Calculated properties

We ran r²SCAN on orthorhombic AgMo4Pt3 (space group Cmm2) and found that its electron-phonon coupling strength λ is 0.395 and its mean free path of electrons at room temperature is 5.141 nm.

When orthorhombic Ca2GeMg2Sn (space group Imma) is calculated with r²SCAN+SOC, the ΔE_mix vs. P4/nmm CaMgSn and P4/nmm CaMgGe is 14.52 meV per atom.

We ran PBEsol on L12 Fe3Pt ((110) biaxial strain, ε = +2.4%) (remark: without LO-TO splitting) and found that its highest Γ-point phonon frequency is 283 cm⁻¹.

When trigonal AuCoIn3 (space group P3m1) (external pressure of 3 GPa) is calculated with MACE-MPA-0 (machine-learned potential), the volume per atom is 19.5 Å3/atom.

When monoclinic KS5Tl (space group Cm) (in the unit cell of RbTlS5) is calculated with HLE16, the average electronic part of the relative permittivity is 3.454 and the isotropically averaged refractive index n(λ → ∞) is 1.859.

When orthorhombic GeHf2Si2V (space group Cmmm) is calculated with r²SCAN+rVV10, the formation energy from the elements is -0.36 eV/atom.

We ran r²SCAN on Ti2PtN (space group R-3m) and found that its formation energy from the elements is -1.41 eV/atom.

We ran BLYP+D3 on tetragonal Br2K2ORb2 (space group I4/mmm) (remark: without LO-TO splitting) and found that its highest Γ-point phonon frequency is 237 cm⁻¹.